Q: What does r2SCAN give for tetragonal AgCuAsS₄ (I4̄)?
A: The PDOS(EF) of silver 4d orbitals per eV per atom of Ag is 0.45, the PDOS(EF) of copper 3d orbitals per eV per atom of Cu is 0.91, the PDOS(EF) of arsenic 4s orbitals per eV per atom of As is 0.012, the PDOS(EF) of arsenic 4p orbitals per eV per atom of As is 0.028 and the PDOS(EF) of sulfur 3p orbitals per eV per atom of S is 0.68.

Task: estimate the r2SCAN result for CaLa2Zn2 (Cmcm).
Answer: PDOS(EF) of calcium 3d orbitals per eV per atom of Ca 0.61, PDOS(EF) of lanthanum 5d orbitals per eV per atom of La 1.51, PDOS(EF) of lanthanum 4f orbitals per eV per atom of La 0.16 and PDOS(EF) of zinc 3d orbitals per eV per atom of Zn 0.014

Q: What does r2SCAN give for orthorhombic CaIrAl₂ (Pnma)?
A: The PDOS(EF) of calcium 3d orbitals per eV per atom of Ca is 0.16, the PDOS(EF) of iridium 5d orbitals per eV per atom of Ir is 0.21 and the PDOS(EF) of aluminum 3p orbitals per eV per atom of Al is 0.18.

Task: estimate the r2SCAN result for orthorhombic V₂Zn (Fmmm).
Answer: PDOS(EF) of vanadium 3d orbitals per eV per atom of V 0.84 and PDOS(EF) of zinc 3d orbitals per eV per atom of Zn 0.019

Task: estimate the r2SCAN result for hexagonal Sc₃Hf₂Sb₃ (P6₃/mcm).
Answer: PDOS(EF) of scandium 3d orbitals per eV per atom of Sc 0.54, PDOS(EF) of hafnium 5d orbitals per eV per atom of Hf 0.84, PDOS(EF) of antimony 5s orbitals per eV per atom of Sb 0.010 and PDOS(EF) of antimony 5p orbitals per eV per atom of Sb 0.081

Q: What does r²SCAN+rVV10 give for tetragonal Sr₄Zn₃Sb₈ (I4̄2m)?
A: The PDOS(EF) of strontium 4d orbitals per eV per atom of Sr is 0.30, the PDOS(EF) of zinc 3d orbitals per eV per atom of Zn is 0.025, the PDOS(EF) of antimony 5s orbitals per eV per atom of Sb is 0.034 and the PDOS(EF) of antimony 5p orbitals per eV per atom of Sb is 0.82.

Task: estimate the r2SCAN result for PdCu9Au2 (P4/mmm).
Answer: PDOS(EF) of palladium 4d orbitals per eV per atom of Pd 0.13, PDOS(EF) of copper 3d orbitals per eV per atom of Cu 0.076 and PDOS(EF) of gold 5d orbitals per eV per atom of Au 0.052

Task: estimate the r2SCAN result for tetragonal Ba₂Pd₄Sb₃P (P4̄m2).
Answer: PDOS(EF) of barium 5d orbitals per eV per atom of Ba 0.46, PDOS(EF) of palladium 4d orbitals per eV per atom of Pd 0.37, PDOS(EF) of antimony 5s orbitals per eV per atom of Sb 0.036, PDOS(EF) of antimony 5p orbitals per eV per atom of Sb 0.67 and PDOS(EF) of phosphorus 3p orbitals per eV per atom of P 0.46

Q: What does r2SCAN give for cubic Nb₃Zn₂N (P4₁32)?
A: The PDOS(EF) of niobium 4d orbitals per eV per atom of Nb is 0.33, the PDOS(EF) of zinc 3d orbitals per eV per atom of Zn is 0.011 and the PDOS(EF) of nitrogen 2p orbitals per eV per atom of N is 0.042.

Task: estimate the r2SCAN result for orthorhombic PrPdGa (Pnma).
Answer: PDOS(EF) of praseodymium 5d orbitals per eV per atom of Pr 0.73, PDOS(EF) of palladium 4d orbitals per eV per atom of Pd 0.17, PDOS(EF) of gallium 4s orbitals per eV per atom of Ga 0.044 and PDOS(EF) of gallium 4p orbitals per eV per atom of Ga 0.63

Q: What does r2SCAN give for Sc2ZrAlN (P4/mmm)?
A: The PDOS(EF) of scandium 3d orbitals per eV per atom of Sc is 0.67, the PDOS(EF) of zirconium 4d orbitals per eV per atom of Zr is 0.88, the PDOS(EF) of aluminum 3p orbitals per eV per atom of Al is 0.028 and the PDOS(EF) of nitrogen 2p orbitals per eV per atom of N is 0.043.

Task: estimate the r2SCAN result for tetragonal CaCu₆As₂ (P4/mmm).
Answer: PDOS(EF) of calcium 3d orbitals per eV per atom of Ca 0.18, PDOS(EF) of copper 3d orbitals per eV per atom of Cu 0.12, PDOS(EF) of arsenic 4s orbitals per eV per atom of As 0.031 and PDOS(EF) of arsenic 4p orbitals per eV per atom of As 0.42

Task: estimate the r2SCAN result for rhombohedral Li₂SrZn₂Ge₂ (R3̄m).
Answer: PDOS(EF) of strontium 4d orbitals per eV per atom of Sr 0.42, PDOS(EF) of zinc 3d orbitals per eV per atom of Zn 0.008, PDOS(EF) of germanium 4s orbitals per eV per atom of Ge 0.007 and PDOS(EF) of germanium 4p orbitals per eV per atom of Ge 0.23

Task: estimate the r²SCAN+rVV10 result for Gd5Bi3 (Pnma).
Answer: PDOS(EF) of gadolinium 5d orbitals per eV per atom of Gd 0.43, PDOS(EF) of gadolinium 4f orbitals per eV per atom of Gd 0.017, PDOS(EF) of bismuth 6s orbitals per eV per atom of Bi 0.003 and PDOS(EF) of bismuth 6p orbitals per eV per atom of Bi 0.066

Q: What does r2SCAN give for hexagonal SmIr₃B₂ (P6/mmm)?
A: The PDOS(EF) of samarium 5d orbitals per eV per atom of Sm is 0.18, the PDOS(EF) of iridium 5d orbitals per eV per atom of Ir is 0.35 and the PDOS(EF) of boron 2p orbitals per eV per atom of B is 0.14.

Q: What does r2SCAN give for orthorhombic Zn₂InGa₅ (Immm)?
A: The PDOS(EF) of zinc 3d orbitals per eV per atom of Zn is 0.014, the PDOS(EF) of indium 5s orbitals per eV per atom of In is 0.12, the PDOS(EF) of indium 5p orbitals per eV per atom of In is 0.37, the PDOS(EF) of gallium 4s orbitals per eV per atom of Ga is 0.12 and the PDOS(EF) of gallium 4p orbitals per eV per atom of Ga is 0.25.